Simulation summary

When the homogeneous gas-phase protolytic reaction between Ti(NH2)3Cl and NH3 producing Ti(NH2)4 and HCl is calculated with collision-limit rate theory on ωB97M-V//ωB97X-D3(BJ) (remark: this method missed its lab check on rates; no saddle was found, and the real rate may be far lower), the upper limit to log10 of the reaction efficiency k/k_coll at 100 °C (high-pressure limit) is -13.8, the upper limit to log10 of the reaction efficiency k/k_coll at 200 °C (high-pressure limit) is -10.8, the upper limit to log10 of the reaction efficiency k/k_coll at 300 °C (high-pressure limit) is -8.9 and the upper limit to log10 of the reaction efficiency k/k_coll at 400 °C (high-pressure limit) is -7.5.

When the gas-phase protolysis MoH3Cl2 + H2 → MoH4Cl + HCl is calculated with collision-limit rate theory on ωB97M-V//ωB97X-D3(BJ) (remark: this method missed its lab check on rates; no saddle was found, and the real rate may be far lower), the upper limit to log10 of the reaction efficiency k/k_coll at 100 °C (high-pressure limit) is -18.8, the upper limit to log10 of the reaction efficiency k/k_coll at 200 °C (high-pressure limit) is -14.6, the upper limit to log10 of the reaction efficiency k/k_coll at 300 °C (high-pressure limit) is -12.0 and the upper limit to log10 of the reaction efficiency k/k_coll at 400 °C (high-pressure limit) is -10.1.

When the gas-phase ligand exchange Ti(N(CH3)2)2Cl2 + AlH3 → TiH(N(CH3)2)2Cl + AlH2Cl is calculated with collision-limit rate theory on ωB97M-V//ωB97X-D3(BJ) (remark: not checked against measurements; no saddle was found, and the real rate may be far lower; one step's saddle wasn't found in DFT; the pair may be trapped as a complex), the upper limit to log10 of the reaction efficiency k/k_coll at 100 °C (high-pressure limit) is -2.5, the upper limit to log10 of the reaction efficiency k/k_coll at 200 °C (high-pressure limit) is -1.8, the upper limit to log10 of the reaction efficiency k/k_coll at 300 °C (high-pressure limit) is -1.3 and the upper limit to log10 of the reaction efficiency k/k_coll at 400 °C (high-pressure limit) is -1.0.